MoOBr₂* dissociation to MoBr₂* + O* at the (321) surface of molybdenum was studied in harmonic transition-state theory on r2SCAN+rVV10//rev-vdW-DF2 (remark: the same calculation in rev-vdW-DF2 missed its lab check on barriers; a pose with a barely broken bond is lower; further bonds break past the saddle), where its log10 of the forward rate constant in s⁻¹ at 200 °C equals 10.8, its log10 of the forward rate constant in s⁻¹ at 300 °C equals 11.2 and its log10 of the forward rate constant in s⁻¹ at 400 °C equals 11.5.
the reaction Al(iPr-amd)(CH3)2* → Al(CH3)2* + iPr-amd* on Al-terminated θ-CuAl2(001) (iPr-amd: N,N'-diisopropylacetamidinate) was studied in harmonic transition-state theory on optB88-vdW//rev-vdW-DF2 (remark: the same calculation in rev-vdW-DF2 missed its lab check on barriers), where its log10 of the forward rate constant in s⁻¹ at 200 °C equals 11.0, its log10 of the forward rate constant in s⁻¹ at 300 °C equals 11.5, its log10 of the forward rate constant in s⁻¹ at 400 °C equals 11.9, its log10(k_rev/s⁻¹) at 300 °C, per site at unit coverages equals 9.6 and its log10 γ at 300 °C, γ = reaction probability per gas-surface collision equals -0.6.
Within harmonic transition-state theory on rev-vdW-DF2, the reaction CH2C(C)C(CH2)CH2* + O* → CH2C(C)C(CH)CH2* + OH* on Ru(10-15) (remark: this method missed its lab check on barriers) is found to have a log10 of the forward rate constant in s⁻¹ at 200 °C, per site at unit coverages of -3.8, a log10 of the forward rate constant in s⁻¹ at 300 °C, per site at unit coverages of -0.9, a log10 of the forward rate constant in s⁻¹ at 400 °C, per site at unit coverages of 1.2 and a log10(k_rev/s⁻¹) at 300 °C, per site at unit coverages of 0.0.
Within harmonic transition-state theory on rev-vdW-DF2, the reaction W(cyclo[CCHCHCHCHCH])* → W* + cyclo[CCHCHCHCHCH]* on Si-terminated tetragonal WSi2(112) (remark: this method missed its lab check on barriers; only an estimate, as no saddle converged) is found to have a log10 of the forward rate constant in s⁻¹ at 200 °C of -7.2, a log10 of the forward rate constant in s⁻¹ at 300 °C of -3.5, a log10 of the forward rate constant in s⁻¹ at 400 °C of -0.9 and a log10(k_rev/s⁻¹) at 300 °C, per site at unit coverages of 10.3.
Within harmonic transition-state theory on r2SCAN+rVV10//rev-vdW-DF2, SiHCl₂* dissociation to SiCl₂* + H* at the (111) surface of rhodium (remark: the same calculation in rev-vdW-DF2 missed its lab check on barriers; the saddle is mainly another motion than the bond's breaking; the slab's lower magnetic state isn't used) is found to have a log10 of the forward rate constant in s⁻¹ at 200 °C of 11.0, a log10 of the forward rate constant in s⁻¹ at 300 °C of 11.3, a log10 of the forward rate constant in s⁻¹ at 400 °C of 11.6 and a log10(k_rev/s⁻¹) at 300 °C, per site at unit coverages of 3.7.
the reaction OH* → H* + O* on Si-terminated tetragonal MoSi2(112) precovered with 12.1 O per nm² (1.24 nm² cell) was studied in harmonic transition-state theory on rev-vdW-DF2 (remark: this method missed its lab check on clean surfaces' barriers; the surface itself rearranges; the layer rearranges into a higher form than its reference, and a lower one may exist; the layer has a lower arrangement that the search missed; the barrier may be too high, as the path starts above the reactants' lowest state; may include a further rebuilding of the surface), where its log10 of the forward rate constant in s⁻¹ at 200 °C equals -6.8, its log10 of the forward rate constant in s⁻¹ at 300 °C equals -3.4, its log10 of the forward rate constant in s⁻¹ at 400 °C equals -1.0 and its log10(k_rev/s⁻¹) at 300 °C, per site at unit coverages equals 2.7.
the reaction Ir(Me-amd)* → Ir(CH3NC(CH3)NCH2)* + H* on Ir(111) (Me-amd: N,N'-dimethylacetamidinate) was studied in harmonic transition-state theory on r2SCAN+rVV10//rev-vdW-DF2 (remark: the same calculation in rev-vdW-DF2 missed its lab check on barriers), where its log10 of the forward rate constant in s⁻¹ at 200 °C equals 5.0, its log10 of the forward rate constant in s⁻¹ at 300 °C equals 6.1, its log10 of the forward rate constant in s⁻¹ at 400 °C equals 6.9 and its log10(k_rev/s⁻¹) at 300 °C, per site at unit coverages equals 3.6.
Within harmonic transition-state theory on optB88-vdW//rev-vdW-DF2, the reaction CHCHC* → CCHC* + H* on Al-terminated Al3Ti(110) (remark: the same calculation in rev-vdW-DF2 missed its lab check on barriers) is found to have a log10 of the forward rate constant in s⁻¹ at 200 °C of 3.3, a log10 of the forward rate constant in s⁻¹ at 300 °C of 5.0, a log10 of the forward rate constant in s⁻¹ at 400 °C of 6.3 and a log10(k_rev/s⁻¹) at 300 °C, per site at unit coverages of 6.0.
Within harmonic transition-state theory on rev-vdW-DF2, CH₂NH₂* dissociation to CH₂NH* + H* at the (110) surface of tungsten (remark: this method missed its lab check on barriers) is found to have a log10 of the forward rate constant in s⁻¹ at 200 °C of 4.6, a log10 of the forward rate constant in s⁻¹ at 300 °C of 6.1, a log10 of the forward rate constant in s⁻¹ at 400 °C of 7.1 and a log10(k_rev/s⁻¹) at 300 °C, per site at unit coverages of -3.0.
CCHCHCCHC* dissociation into CCHCHC* and CHC* on Co(0001) was studied in harmonic transition-state theory on r2SCAN+rVV10//rev-vdW-DF2 (remark: the same calculation in rev-vdW-DF2 missed its lab check on barriers; its magnetic state may differ from rev-vdW-DF2's; the saddle has no imaginary mode on a rigid slab; the barrier may be too low, as DFT didn't follow the whole path), where its log10 of the forward rate constant in s⁻¹ at 200 °C equals 3.6, its log10 of the forward rate constant in s⁻¹ at 300 °C equals 5.4, its log10 of the forward rate constant in s⁻¹ at 400 °C equals 6.6 and its log10(k_rev/s⁻¹) at 300 °C, per site at unit coverages equals 4.0.
Within harmonic transition-state theory on optB88-vdW//rev-vdW-DF2, SiBr₂N(CH₃)₂(ads) → N(CH₃)₂(ads) + SiBr₂(ads) on C54-phase TiSi₂(111) with Si termination (remark: the same calculation in rev-vdW-DF2 missed its lab check on barriers) is found to have a log10 of the forward rate constant in s⁻¹ at 200 °C of 7.2, a log10 of the forward rate constant in s⁻¹ at 300 °C of 8.4, a log10 of the forward rate constant in s⁻¹ at 400 °C of 9.2 and a log10(k_rev/s⁻¹) at 300 °C, per site at unit coverages of 11.0.
Within harmonic transition-state theory on RPBE//rev-vdW-DF2, the Langmuir–Hinshelwood step Al(N(CH₃)₂)3* + TaI₅* → Al(N(CH₃)₂)3I* + TaI₄* on the Al-terminated Al₃Ta(110) slab is found to have a log10 of the forward rate constant in s⁻¹ at 200 °C, per site at unit coverages of -0.7, a log10 of the forward rate constant in s⁻¹ at 300 °C, per site at unit coverages of 1.7, a log10 of the forward rate constant in s⁻¹ at 400 °C, per site at unit coverages of 3.4 and a log10(k_rev/s⁻¹) at 300 °C, per site at unit coverages of -1.9.
the elementary step CH₃CH₂CH₂C* → CH₃CH₂CHC* + H* on the Ru/Si-terminated (110) surface of RuSi in the CsCl structure type was studied in harmonic transition-state theory on r2SCAN+rVV10//rev-vdW-DF2 (remark: the same calculation in rev-vdW-DF2 missed its lab check on barriers), where its log10 of the forward rate constant in s⁻¹ at 200 °C equals 10.9, its log10 of the forward rate constant in s⁻¹ at 300 °C equals 11.2, its log10 of the forward rate constant in s⁻¹ at 400 °C equals 11.4 and its log10(k_rev/s⁻¹) at 300 °C, per site at unit coverages equals 9.2.
Within harmonic transition-state theory on rev-vdW-DF2, the reaction NO* → N* + O* on Al-terminated RuAl(100) (remark: this method missed its lab check on barriers) is found to have a log10 of the forward rate constant in s⁻¹ at 200 °C of 12.9, a log10 of the forward rate constant in s⁻¹ at 300 °C of 12.9, a log10 of the forward rate constant in s⁻¹ at 400 °C of 12.9 and a log10(k_rev/s⁻¹) at 300 °C, per site at unit coverages of -3.4.
SiH₃* → SiH₂* + H* on the Si-terminated NbSi₂(10-12) surface was studied in harmonic transition-state theory on optB88-vdW//rev-vdW-DF2 (remark: the same calculation in rev-vdW-DF2 missed its lab check on barriers), where its log10 of the forward rate constant in s⁻¹ at 200 °C equals 10.4, its log10 of the forward rate constant in s⁻¹ at 300 °C equals 10.9, its log10 of the forward rate constant in s⁻¹ at 400 °C equals 11.2 and its log10(k_rev/s⁻¹) at 300 °C, per site at unit coverages equals 8.7.
the reaction CH3C(CH2)CH3* → CH3C(CH2)CH2* + H* on Si-terminated Mo3Si(110) was studied in harmonic transition-state theory on RPBE//rev-vdW-DF2 (remark: the reactant is unbound in this method, so this means little), where its log10 of the forward rate constant in s⁻¹ at 200 °C equals 6.0, its log10 of the forward rate constant in s⁻¹ at 300 °C equals 7.0 and its log10 of the forward rate constant in s⁻¹ at 400 °C equals 7.7.